First-principles data

Q: What does HLE17 give for trigonal Na3Ag3Mn3Te5S (No. 143) (distant dopant pair) (remark: not the ground state)?
A: The net spin magnetic moment per cell is 30 μB and the largest atomic spin magnetic moment is 4.498 μB.

Q: What does DFT-PBEsol give for monoclinic Ni4Au (No. 12) (remark: doubtful: it relaxed to a cell whose proportions differ from the given one's by over 8%)?
A: The longitudinal wave velocity of the polycrystalline aggregate is 5.037 km/s, the transverse elastic wave velocity in the polycrystal is 2.460 km/s and the Debye temperature from elastic constants is 361.5 K.

Q: What does PBEsol+DMFT give for the (101) tetragonal Co2Cu2Al surface (No. 139) (8.2 Å thick)?
A: The max. long-lived d moment (PM state) is 1.177 μB, the max. d-shell μ_inst is 1.669 μB and the m*/m_band is 2.403.

Q: What does DFT (LDA) give for a neutral selenium vacancy defect (Vac_{Se}) (next to 1 Al) in a sheet of InAlSe3 (calculated in a cell of 45 atoms)?
A: The computed largest energy gap near the Fermi level is 1.265 eV and the computed energy gap between occupied and unoccupied states is 1.265 eV.